Calculated properties

Interstitial As (As_i) in stibnite (Sb2S3) (using elemental reference phases for the atomic chemical potentials) was studied in r2SCAN+rVV10 with HSE06 band edges (remark: a lower state may be missing; not checked against measurements), where its formation energy with Fermi level in mid gap equals 1.38 eV and its most stable charge with Fermi level in mid gap equals 1 e. Cr on Si's site at the Si core of the basal 90° Shockley partial in SiC in P63mc (4H polytype, Burgers vector 1/3⟨1-100⟩, line along ⟨11-20⟩, glide plane (0001), core structure: glide set, with the single-period reconstruction, one defect per 12.3 Å of line) was studied in r²SCAN (remark: this method missed its lab check in Si), where its binding energy to the dislocation (positive if they attract, charge 0) equals 0.99 eV, its binding energy to the dislocation (positive if they attract, charge +1) equals 1.87 eV and its binding energy to the dislocation (positive if they attract, charge -1) equals 1.66 eV. The recoil ejection of GeO from the surface of initially bare Ge(100), with buckled dimers (p(2×2)), then modified (added O: 0.8 per nm²) (kick along the outward normal to the group GeO as a whole with ligands that it shared with its neighbours, which has 2 Ge-Ge and 1 O-Ge bonds to the surface and whose Ge lies 0.07 Å below the highest atom, 1.28 nm² cell at 0 K, one trajectory after a recoil of 5.461 eV) was studied in r2SCAN molecular dynamics, where its rise of the GeO (at 201.34 fs) equals 3.51 Å. Within r2SCAN+rVV10, a single Nb adatom on monolayer WSe2 is found to have a distance to the nearest Se atom (at the easiest hop's saddle) of 2.61 Å, a height above the clean surface's outermost atom (at the easiest hop's saddle) of 2.13 Å, a Bader charge (at the easiest hop's saddle) of 0.46 e and a magnitude of its Hirshfeld spin moment (at the easiest hop's saddle) of 3.94 μB. Within RPBE//r2SCAN+rVV10, the reaction O-AlEt2* + H2 → O-AlHEt* + C2H6 (co-reactant's ligand exchange; following O-H* + AlEt3 → O-AlEt2* + C2H6; the grafted Al is bonded to one O and one OH of the surface) on α-cristobalite SiO2(101) with 4.9 single silanols per nm² (1.63 nm² cell) (remark: not checked against measurements; includes a rearrangement after desorption) is found to have a desorption energy of the gaseous product of -0.65 eV. Within RPBE//rev-vdW-DF2, the decomposition SiBr2N(CH3)2* → N(CH3)2* + SiBr2* on MoSi2(110) (tetragonal, Mo/Si-terminated) (remark: not checked against measurements) is found to have a reaction energy (each species adsorbed separately) of -0.04 eV. An O atom (bonded to H and C, and to Co of the surface) of intact adsorbed CF3COOH on uncovered (0001) face of cobalt (1.19 nm⁻² coverage) was studied in PBEsol ΔSCF on r2SCAN+rVV10 geometries (remark: not checked against measurements), where its core-level O 1s binding-energy shift (relative to O bonded to H and C in gaseous CF3COOH, after adding the adsorbate-free surface's work function) equals -3.10 eV. Within ωB97M-V//ωB97X-D3(BJ), the gas-phase ligand exchange Pt(CH3)3Cp + Zn(C2H5)2 → Pt(C2H5)(CH3)2Cp + Zn(C2H5)(CH3) (remark: not checked against measurements; DFT didn't confirm the whole path; part of the path wasn't followed, so the barrier may be higher) is found to have a transition-state enthalpy at 298 K (relative to the separated reactants, singlet path, step 2 of 2) of 100.2 kJ/mol. the reaction Ru(Me-amd)2(CO)2* → Ru(Me-amd)2(CO)* + CO* on Ru(0001) (Me-amd: N,N'-dimethylacetamidinate) was studied in RPBE//rev-vdW-DF2 (remark: the barrier may be far too high, as the path may not begin at the reactant's lowest pose), where its activation barrier from the adsorbed reactant equals 0.36 eV and its energy of the transition state relative to the gas-phase reactant equals -0.43 eV. Within r2SCAN molecular dynamics, a recoiling O atom in HfO2 (monoclinic baddeleyite structure, axes a < b < c, β = 99°, bonded to 3 Hf, 192-atom cell at 0 K, kicked about 3° off [100], 34° from pointing at a bonded neighbour, on a line that passes 1.1 Å from the O atom 2.8 Å ahead, one trajectory after a recoil of 27.1 eV) is found to have a distance of the struck atom from its site (at 27.69 fs) of 3.30 Å, a distance of the struck atom from its site (at 42.15 fs) of 3.81 Å, a distance of the struck atom from its site (at 62.41 fs) of 4.11 Å, a distance of the struck atom from its site (at 93.14 fs) of 4.03 Å, a distance of the struck atom from its site (at 138.98 fs) of 4.12 Å and a distance of the struck atom from its site (at 208.72 fs) of 4.65 Å. Within r2SCAN on HSE06 geometries, Se on Si's site next to Zn on Si's site in diamond cubic Si in Fd-3m (charge +1, spin 1/2, about Cs symmetry, nucleus: Si with 4 Si at 2.35 to 2.36 Å, 3.8 Å from the atom with the most spin, mean of 2 alike, the higher in isotropic coupling's size of 2 such) (remark: probably depends on the cell's size) is found to have a net spin on the atom (in its Voronoi cell) of 0.018 electrons. Within ωB97M-V/SMD//B3LYP-D4 with 12 explicit outer waters, [Sn(C2H9N2)(OH)(H2O)2]²⁺(aq) (seesaw, singlet, ligand bound by 1 amine N, protonated at amine N; ligand, in any protonation state: ethylenediamine) is found to have a total intrinsic atomic orbital charge on the outer waters of 0.30 e. the first transition state in the aqueous oxidation of the Si-Si bond of Si(OH)-Si at a corner of a ten-atom cage cut from silicon and capped with H, as on a (111) face (a cluster model of silicon) by H2O2 with F⁻ (3 further explicit waters, etchant at 1 mol/L, its parts already together, multistep oxidation; at this point: Si-O forms and H transfer) was studied in ωB97M-V/SMD//B3LYP-D4, where its Si-Si Wiberg bond order (bond to the leaving group) equals 0.93, its intrinsic atomic orbital charge on the central Si equals 0.71 e, its intrinsic atomic orbital charge on the leaving Si equals 0.18 e and its Si-O Wiberg bond order (forming bond) equals 0.28. a single interstitial Ag atom in a-ZrB2 (initial guess: largest voids, structure relaxed, mean across sites) was studied in PBEsol on r2SCAN geometries (remark: the same calculation in r2SCAN missed its lab check; a learned potential made the glass; single hops understate the barrier to diffusion), where its barrier of the easiest single hop equals 2.84 eV and its solution energy at the easiest hop's saddle (against bulk Ag) equals 3.87 eV. Within PBEsol on HSE06 geometries, Al on In's site next to N on O's site in bixbyite In2O3 in Ia-3 (charge +2, spin 1/2, on the In site with 6 O at a mean 2.19 Å, about C1 symmetry, nucleus: In with 6 O at 2.13 to 2.36 Å, 3.34 Å from the atom with the most spin) (remark: the isotropic part lacks core polarization) is found to have an isotropic ¹¹⁵In hyperfine coupling a of 123 MHz and an axial ¹¹⁵In hyperfine coupling b (A∥ = a + 2b) of 8.95 MHz. Within DD-r2SCAN, a substitutional Cl impurity at the O site (ClO) in cuprite (Cu2O) (total magnetization (μB): 1 for q = 0, 0 for q = -1, metastable minimum for q = -1) (remark: it has rearranged away from the named sites; one charge is never the lowest (negative U)) is found to have a mass-weighted displacement ΔQ between the charge states (0/-1) of 5.03 amu^½ Å and a largest displacement of an atom between the charge states (0/-1) of 0.49 Å. Within HSE06+rVV10 on r2SCAN+rVV10 geometries, one Sr atom on free-standing monolayer GaSe with one Se vacancy in the upper face (where it lands from above, in a periodic sheet of 63 atoms) is found to have a highest filled level relative to the vacuum (on the atom's side) of -4.56 eV and a lowest empty level relative to the vacuum (on the atom's side) of -2.87 eV. The 20 O atoms (those within 4 Å of the defect) at an O vacancy with one H 4.4 Å away (charge +1; as H on metal; the missing O was bonded to 2 Ga and 1 Zn; the metals nearest to the vacant site are Ga at 1.8 Å, Ga at 2.0 Å, Zn at 2.7 Å, Zn at 2.9 Å and Zn at 3.2 Å) in amorphous InGaZnO4 (cooled at 3 K/ps) was studied in r²SCAN (remark: not checked against measurements; a learned potential made the glass; without the cell's charged background, about 0.2 eV higher per unit of positive charge), where its mean initial-state O 1s binding-energy shift (relative to the same atoms without the defect) equals 0.06 eV. Within transition-state theory on ωB97M-V//r2SCAN+rVV10 with a CCSD(T) cluster correction, the ligand transfer F* + AlCl(CH3)2 → Cl* + AlF(CH3)2, which hands Cl to a top Si atom (originally bonded to 3 N and 1 F) on F/NH-terminated β-Si3N4(0001) (6.0 F/nm², 6.0 NH/nm²) (surface area of 1.50 nm² per cell) (remark: r2SCAN+rVV10 missed its lab check on barriers; a higher saddle may lie on the way) is found to have a log10 of the rate of crossing the barrier in s⁻¹ (from the gas at 1 Torr, per free site, 150 °C) of -10.3, a log10 of the rate of crossing the barrier in s⁻¹ (from the gas at 1 Torr, per free site, 250 °C) of -8.4, a log10 of the rate of crossing the barrier in s⁻¹ (from the gas at 1 Torr, per free site, 350 °C) of -7.1, a log10 of the rate constant of crossing the barrier in s⁻¹ (from the adsorbed state, 150 °C) of -7.8, a log10 of the rate constant of crossing the barrier in s⁻¹ (from the adsorbed state, 250 °C) of -4.1 and a log10 of the rate constant of crossing the barrier in s⁻¹ (from the adsorbed state, 350 °C) of -1.5. Within optB88-vdW on rev-vdW-DF2 geometries, an ordered monolayer of the alcohol C10H5F17O (R-OH → RO* + ½ H2, R = 1H,1H,2H,2H-perfluorodecyl) on bare RuAl(110) surface (surface density 2.28 molecules per nm², 2 in each cell) (remark: not checked against measurements; r2SCAN+rVV10's magnetism here may be an artefact) is found to have a reaction energy per molecule (from the uncoated surface and the gas, negative if favourable) of -2.15 eV. Within r2SCAN on HSE06 geometries, a Si–Si defect pair (SiZr–SiZr) in monoclinic ZrO2 in P2_1/c, #14 (charge +1, spin 1/2, about C1 symmetry, nucleus: O with 1 O at 2.13 Å and 3 Zr at 2.16 to 2.21 Å, with the most spin) is found to have a quadrupole coupling eQVzz/h of ¹⁷O of -7.83 MHz and a net spin on the atom (in its Voronoi cell) of 0.559 electrons. Within HSE, an N dangling-bond site backed by two Si with H added, close to the Si3N4/polar-Al0.25Ga0.75N interfaces (5.4 Å into amorphous Si3N4 from interface 1 (metal-polar Al0.25Ga0.75N(0001)/Si3N4)) (remark: one site in one model; a lower structure may be missing; not checked against measurements) is found to have a binding energy (positive if bound) relative to a free H atom (Fermi level at mid-gap of Al0.25Ga0.75N) of 4.76 eV and a binding energy (positive if bound) relative to a free H atom (Fermi level at the CBM of Al0.25Ga0.75N) of 2.99 eV. An O atom (bonded to 2 Ga and 1 Zn; 3.07 Å from the defect) at an O vacancy (charge 0; the missing O was bonded to 2 Ga and 1 Zn; nearest metals Ga at 1.5 Å, Ga at 1.6 Å, Zn at 2.4 Å, Zn at 3.1 Å and Ga at 3.2 Å) in amorphous Ga-Zn oxide (Ga:Zn = 2:1) was studied in r²SCAN (remark: such values missed their lab check; a learned potential made the glass), where its quadrupole coupling C_Q of ¹⁷O equals 6.01 MHz and its field-gradient asymmetry η equals 0.42. Within LAK on r2SCAN geometries, an O atom (bonded to 3 In and 1 Ga; to 4 In without the defect; 3.63 Å from the defect) at interstitial H (charge -1; as a hydroxyl; nearest metals Ga at 2.4 Å, In at 2.4 Å, In at 2.5 Å, In at 2.7 Å and In at 3.5 Å) in non-crystalline In-Ga oxide of metal composition In:Ga = 3:1 (remark: such values missed their lab check; a learned potential made the glass; metals trap two of the electrons, and in HSE06 such forms are almost never as stable as charge +1; includes a lasting rearrangement of the glass) is found to have a quadrupole coupling C_Q of ¹⁷O of 1.20 MHz. Within PW6B95-D3(BJ)//ωB97X-D3(BJ), the gas-phase protolysis Mo(OH)2F4 + H2O → Mo(OH)3F3 + HF (remark: the same calculation in ωB97M-V missed its lab check on activation energies) is found to have an activation enthalpy at 298 K (from separated reactants, singlet path) of 46.0 kJ/mol. An O atom (bonded to 4 In at 2.12 to 2.26 Å) in non-crystalline In-Ga oxide of metal composition In:Ga = 1:1 (pristine structure from quench run 5) was studied in LAK on r2SCAN geometries (remark: such values missed their lab check; a learned potential made the glass; the sign means little, as η is near 1), where its quadrupole coupling C_Q of ¹⁷O equals 2.54 MHz. Within HSE, a Si atom (bonded to 4 O at 1.59 to 1.65 Å; 3.3 Å from the defect's centre; 2.0 Å into the amorphous SiO2 from the interface) at a Si dangling bond (backed by three C) (charge 0; spin moment 1 μB; 0.4 Å into the 4H-SiC from the interface) in a stack of SiO2 on 4H-SiC(1-100) (remark: one small model of the interface) is found to have an intrinsic-atomic-orbital (IAO) charge of Si (ground state) of 1.77 e. Within HSE, an Al vacancy close to the SiO2/Al0.25Ga0.75N interface for the two polar orientations of Al0.25Ga0.75N (1.4-Å depth in Al0.25Ga0.75N relative to interface 2, (000-1) (N-polar) Al0.25Ga0.75N face adjoining SiO2, bonded to 4 N atoms) (remark: one site in one model; the defect moves or rebonds away from this site; this method missed its lab check) is found to have an isotropic N-14 hyperfine coupling of the atom with the most spin (charge state +1) of 57.7 MHz. aqueous-phase scission of the germanium–silicon bond in Ge(OH)F2-SiH3 (a molecular model for SiGe) by the OH⁻ ion (with 3 extra explicit water molecules and 1 M etchant, via an associative route) was studied in ωB97M-V/C-PCM//B3LYP-D4 (remark: this method missed its lab check), where its Gibbs energy of the reactant complex relative to the separated reactants (25 °C) equals -13.9 kJ/mol, its Gibbs energy of the first transition state relative to the separated reactants (Ge-O forms and H transfer, 25 °C) equals -1.2 kJ/mol, its Gibbs energy of the intermediate relative to the separated reactants (adduct, 25 °C) equals -65.0 kJ/mol, its Gibbs energy of the second transition state relative to the separated reactants (Ge-Si breaks and H transfer, 25 °C) equals 80.6 kJ/mol and its Gibbs energy of the product complex relative to the separated reactants (25 °C) equals -91.2 kJ/mol. An O atom (bonded to 1 In and 2 Ga; 2.62 Å from the defect) at an O vacancy holding one H (charge -1; as H on metal; the missing O was bonded to 2 In and 2 Ga; nearest metals Ga at 1.7 Å, Ga at 1.9 Å, In at 2.9 Å, In at 3.4 Å and In at 3.4 Å) in amorphous InGaZnO_x (In/Ga/Zn molar ratio 3/2/1) was studied in LAK on r2SCAN geometries (remark: such values missed their lab check; a learned potential made the glass; it may ionize in a larger cell; metals trap two of the electrons, and in HSE06 such forms are almost never as stable as charge +1; includes a lasting rearrangement of the glass), where its quadrupole coupling C_Q of ¹⁷O equals 5.48 MHz. the reaction Ni(CH2CHCH2)(CH2CHCH)* → Ni(CH2CHCH2)* + CH2CHCH* on Al-terminated NiAl(100) was studied in harmonic transition-state theory on rev-vdW-DF2 (remark: this method missed its lab check on barriers), where its log10 of the forward rate constant in s⁻¹ (200 °C) equals 6.7, its log10 of the forward rate constant in s⁻¹ (300 °C) equals 7.9, its log10 of the forward rate constant in s⁻¹ (400 °C) equals 8.7 and its log10 of the backward rate constant in s⁻¹ (300 °C, per site at unit coverages) equals 4.4. Hf on Al's site next to Mg on Al's site in alpha-Al2O3 in R-3c (charge +1, spin 1/2, about C1 symmetry, nucleus: Hf with 6 O at 1.97 to 2.14 Å, part of the defect, 4.34 Å from the atom with the most spin) was studied in HSE, where its net spin on the atom (in its Voronoi cell) equals 0.000 electrons.